DFT results

Compound & Symmetry & Theory & Result \\
\hline
RbLiNpBr5 & No. 15 & r2SCAN+rVV10 & energy separation to the next valence band of the same spin 0.07 eV \\
Y2TiRuSi2 & No. 115 & DFT-r2SCAN & absorption cross section per unit volume of a small sphere in water from 400 to 700 nm 16 μm²/μm³; absorption cross section per unit volume of a small sphere in water from 700 to 1350 nm 5.7 μm²/μm³ \\
ErPd3S4 & No. 223 & DFT-r2SCAN & number of electrons in occupied 5d states per Er atom 1.8; number of electrons in occupied 4d states per Pd atom 9.0; band center ε_4d − EF of occupied Pd states -3.41 eV; number of electrons in occupied 3p states per S atom 4.5; band center ε_3p − EF of occupied S states -4.57 eV \\
VMnRu2 & No. 123 & DFT-r2SCAN & logarithmic volume derivative of the magnetic moment 0.61; B 219 GPa \\
ScNi2Ga & No. 225 & DFT-r2SCAN & Fermi-level density of states 0.57 per eV per atom \\
Hf5Zn & P4/mmm & DFT-r2SCAN & absorption cross section per unit volume of a small sphere in water from 400 to 700 nm 17 μm²/μm³; absorption cross section per unit volume of a small sphere in water from 700 to 1350 nm 5.8 μm²/μm³ \\
YNi2AsN & No. 63 & DFT-r2SCAN & minimum nickel–nitrogen bond distance d_min 1.93 angstrom; minimum nickel–arsenic bond distance d_min 2.31 angstrom; minimum yttrium–nitrogen bond distance d_min 2.44 angstrom \\
KAg3F4 & Pm-3n & DFT-HSE06 & computed bandgap energy 1.94 eV \\
YAuAl4 & No. 63 & DFT-r2SCAN & ⟨V_Bader⟩(Y) 16.4 Å3; ⟨V_Bader⟩(Au) 34.9 Å3; ⟨V_Bader⟩(Al) 15.3 Å3 \\
Cr2Ni5Rh2 & No. 12 & DFT-r2SCAN & number of electrons in occupied 3d states per Cr atom 5.0; band center ε_3d − EF of occupied Cr states -2.34 eV; number of electrons in occupied 3d states per Ni atom 8.8; band center ε_3d − EF of occupied Ni states -2.00 eV; number of electrons in occupied 4d states per Rh atom 8.3; band center ε_4d − EF of occupied Rh states -3.19 eV \\
AgCuS2 & No. 47 & DFT-r2SCAN & mean atomic volume 20.2 Å3/atom \\
MoAuAl2 & No. 123 & DFT-r2SCAN & CIELAB lightness L* 73; CIELAB a* (+ red, − green) 1; CIELAB b* 4; C*ab 4 \\